Crystal & Symmetry & System & Functional & Remark & Result \\
\hline
wurtzite zinc(II) oxide & - & pair made of a nitrogen-for-oxygen substitution and a vacancy on the zinc sublattice, charge +1, spin 1, about C1 symmetry, nucleus: Zn with 3 O at 1.92 to 1.95 Å and 1 N at 2.14 Å, 2.14 Å from the atom with the most spin & DD-PBE0 on HSE06 geometries & - & C$_{Q}$(⁶⁷Zn) 30.2 MHz; spin density integrated over the atom's Voronoi cell 0.055 electrons \\
wurtzite AlN with Ca on 8.33% of the cation sites and Si on 8.33% of the cation sites & - & (0001) film at -2% biaxial strain, one quasi-random Al40Ca4Si4N48 cell, lowest unconstrained path found for polarization reversal in 48 formula units & r2SCAN+rVV10 & - & volume per cation at the transition state 20.99 Å³; c/a (TS) 1.663; calculated E$_{gap}$ (at the transition state) 3.49 eV \\
pristine NiSi(010) in the Pnma setting with b as the smallest lattice parameter & - & C atom (in C2H5; bonded to 2 H and C, and to Si of the surface) of reacted ZnEt2 (split into C2H5Zn (on Ni and Si) and C2H5 (on Si)), θ = 0.44 nm⁻² & PBEsol ΔSCF on r2SCAN+rVV10 geometries & its lab check passed, but had no case like this; the thin slab distorts; the surface is metastable, as it has a lower form; other products may be lower & C 1s BE (vs. E$_{F}$, one-point calibration to experiment) 283.75 eV \\
conversion of cyclo[CH(SiCl$_{3}$)CHCHCHCH](ads) to Cp(ads) and SiCl$_{3}$(ads) on TiSi(210) terminated by silicon (cell setting b < c < a) & - & - & RPBE//rev-vdW-DF2 & not checked against measurements & ΔE of reaction with adsorbates at infinite separation -1.37 eV \\
SrRh6As4 & P-6m2 & r2SCAN structure & r2SCAN + spin-orbit coupling & - & average Fermi velocity 3.51 ×10⁵ m/s \\
polar orthorhombic (Pca21) Hf0.5Zr0.5O2 with Te on 6.25% of the cation sites & - & stress-free, one quasi-random Hf15Zr15Te2O64 cell, single domain, axis 1 the long one and 3 along the polarization as counted from fluorite & r2SCAN+rVV10 & not checked against measurements & piezoelectric charge coefficient (d33) -1.4 pm/V; piezoelectric charge coefficient (d31) -3.1 pm/V; piezoelectric charge coefficient (d32) -1.8 pm/V; piezoelectric charge coefficient (d15) -2.9 pm/V; piezoelectric charge coefficient (d24) 7.3 pm/V; effective piezoelectric coefficient d33,f of a clamped film along c -2.99 pm/V \\
initially bare β-Si3N4(10-10), after replacing 2 N by 3 O at 6.0 places per nm² & - & 1.32 nm² cell & r2SCAN+rVV10 & the slab may be too thin & back bonds broken per computational cell 0.0 \\
gas-phase dissociation GaMe2(NHtBu)⁻ → GaMe2⁻ + NHtBu & - & - & ωB97M-V//ωB97X-D3(BJ) & not checked against measurements; the ion is at best metastable & energy of dissociation at 0 K 2.47 eV \\